Calculated properties

Crystal	Space group	System	Functional	Remark	Step dipole moment per repeat unit (positive when it reduces the work function) [D]
intermetallic RuAl	Pm-3m	[001] step on the (110) surface, unreconstructed, one layer high, from the vicinal (430) surface with terraces 14.7 Å wide, second lowest-energy edge termination in PBEsol at midway chemical potentials, whose least coordinated atom is Ru with 8 neighbours, with 0.5 fewer Al atoms per period than the crystal and its terraces would have	PBEsol	such dipoles came out smaller than the few measured ones	0.146
intermetallic NiAl	Pm-3m	[1-10] step on the (110) surface, unreconstructed, one layer high, from the vicinal (2 2 -1) surface with terraces 5.7 Å wide, lowest-energy edge termination in PBEsol at midway chemical potentials, whose least coordinated atom is Al with 7 neighbours, with 0.5 more Al atoms per period than the crystal and its terraces would have	PBEsol	such dipoles came out smaller than the few measured ones	0.217
CoSi2 (cobalt silicide)	-	[11-2]-oriented open step edge on the (111) face, fluorite structure, unreconstructed, terrace ending in a whole Si-Co-Si layer, one layer high, from the vicinal (375) surface with terraces 9.4 Å wide, second lowest-energy edge termination in PBEsol at midway chemical potentials, whose least coordinated atom is Si with 5 neighbours, stoichiometric	RPBE on rescaled PBEsol geometries	such dipoles came out smaller than the few measured ones	0.421